GGA-PBEsol gives Hg₂Zn₃Se₃Te₂(010) (space group Cm, no. 8) (6.3 Å film) a calculated minimum direct band gap of 1.268 eV. r²SCAN gives the (001) surface of rock-salt AgCl (space group Fm-3m) (13.6 Å film) a calculated minimum direct band gap of 2.792 eV. Experimentally, bulk AgCl (Fm-3m) has a smallest direct gap of 5.15 eV (single crystal, direct transition at zone centre). mTASK gives Cs3NaTe4 (space group Immm) a calculated minimum direct band gap of 1.731 eV. HSE predicts that Cd₄SnS₅(110) (space group I4/mmm, no. 139) (10.9 Å film) has a calculated minimum direct band gap of 1.022 eV. HISS predicts that CdSnGe2O6 (space group C2/c) has a calculated minimum direct band gap of 2.560 eV and a direction-averaged hole mass mh (harmonic mean) of 1.341 mₑ. HSE predicts that a two-dimensional structure of Hf₂Sn₂PtSe₁₀ (space group Cm, no. 8) (1 layer) has a calculated minimum direct band gap of 1.823 eV. GGA-PBEsol predicts that Au₂SeCl₂ (space group P1̄, no. 2) has a calculated minimum direct band gap of 0.909 eV. r²SCAN gives a two-dimensional structure of SnGeS₂Se₂ (space group P2₁/m, no. 11) (4 layers) a calculated minimum direct band gap of 0.695 eV. r²SCAN+D3(BJ) predicts that ScGeTaO₆(100) (space group P4₂nm, no. 102) (7.0 Å film) has a calculated minimum direct band gap of 3.299 eV. r²SCAN+rVV10 gives InSb₅Se₄Te₅ (space group Cm, no. 8) a calculated minimum direct band gap of 0.530 eV. r²SCAN gives KScSeTe(112̄0) (space group R3m, no. 160) (8.2 Å film) a calculated minimum direct band gap of 1.823 eV. HSE gives InAl₂N₃(100) (space group Imm2, no. 44) (9.6 Å film) a calculated minimum direct band gap of 2.768 eV.